DFT results

## Ge7C(11-20) slab (P3m1, no. 156), 7.6 Å film
GGA-PBEsol results
calculated smallest direct gap: 0.360 eV

## wurtzite MgO (P63mc), (10-10) surface, 11.4 Å film
r²SCAN results
electron affinity: 2.13 eV
observed: MgO (Fm-3m): electron affinity 0.85 eV

## AlB2-type VB2(11-20) slab, 4.5 Å film
GGA-PBE results
density of states within about 0.2 eV of the Fermi level: 0.514 states/eV per atom

## SnZnAsP(010) slab (Cc, no. 9), 8.1 Å film
r2SCAN+rVV10 results
electron affinity: 4.46 eV

## zinc-blende GaAs (F-43m), (110) surface, 4.1 Å film
GGA-PBE results
surface energy: 0.44 J/m2
observed: surface energy 0.76 J/m² ((110) face, fracture surface energy)

## Al6PAs5 (P3m1), neutral Al vacancy (site 1 of 6), 36-atom cell
LAK results
calculated widest gap near the Fermi level: 1.343 eV
calculated gap between filled and empty levels: 0.000 eV

## zinc-blende ZnS (F-43m), (110) surface, 7.7 Å film
PET-OMAD-S (machine-learned potential) results
surface energy: 0.50 J/m2

## ZnCdO2(11-20) slab (R3m, no. 160), 6.7 Å film
GGA-PBEsol results
mean distance to the nearest neighbour: 1.960 Å
distance between the film's outermost nuclei: 5.478 Å
shortest distance between two atoms: 1.859 Å

## Al6MoTi (C2/m, no. 12), point defect Cd_Al (next to 8 Al, 3 Mo and 1 Ti), 1 in 18
GGA-PBEsol results
density of states within about 0.4 eV of the Fermi level: 0.324 states/eV per atom

## Ga2InP3(010) slab (Imm2, no. 44), 11.8 Å film
r²SCAN results
electron affinity: 4.41 eV

## HfTi2 (C2/m), (110) surface, 8.6 Å film
GGA-PBE results
density of states within about 0.2 eV of the Fermi level: 1.326 states/eV per atom

## MoSiC2 (P3m1, no. 156), point defect Nb_Mo (site 1 of 2), 1 in 8
GGA-PBEsol results
density of states within about 0.4 eV of the Fermi level: 0.375 states/eV per atom

## tetragonal GeO2(100) slab, 4.4 Å film
HSE03 results
calculated band gap: 4.08 eV
observed: bulk GeO2 (rutile, P42/mnm): band gap 4.68 eV

## GeSiO4 (P21), (001) surface, 7.0 Å film
PW91 results
ionization energy: 7.99 eV

## Bi2OS2 (P4/nmm), sheet, 1 layer
MACE-MPA-0+D3(BJ) (machine-learned potential) results
cleavage energy: 0.83 J/m2

## SiGe3O8 (C2)
MACE-MPA-0+D3(BJ) (machine-learned potential) results
formation energy: -2.10 eV/atom

## W5Mo2C7 (Cm), neutral H interstitial, 42-atom cell, from the pure elements
r²SCAN results
formation energy: 0.62 eV

## SiSn (Imm2, no. 44), neutral point defect Vac_Si, 32-atom cell
GGA-PBE results
calculated gap between filled and empty levels: 0.000 eV

## Hf3ZrS8 (P2/m)
PBE+D3(BJ) results
formation energy: -1.70 eV/atom

## ZnMg2O3(010) slab (Immm, no. 71), 6.4 Å film
GGA-PBE results
ionization energy: 5.04 eV

## wolframite-type TaScO4 (P2/c, no. 13)
r²SCAN results
lattice constant a: 4.807 Å
lattice constant b: 5.690 Å
lattice constant c: 5.111 Å
density: 6.891 g/cm³
mean distance to the nearest neighbour: 1.952 Å
β of the conventional cell: 91.42 °

## ZnHgS2(11-20) slab (R3m, no. 160), 4.0 Å film
HSE06@PBE results
ionization energy: 6.62 eV

## H4PF (P6_3mc, no. 186), neutral point defect Vac_H (next to 1 P), 36-atom cell, from the pure elements
SevenNet-l3i5 (machine-learned potential) results
formation energy: 0.95 eV

## Si5Ge3 (P-43m, no. 215)
B3LYP results
remark: doubtful: it includes the strain energy of another functional's geometry
energy of mixing from Ge and Si in the Fd-3m structure: 20.80 meV/atom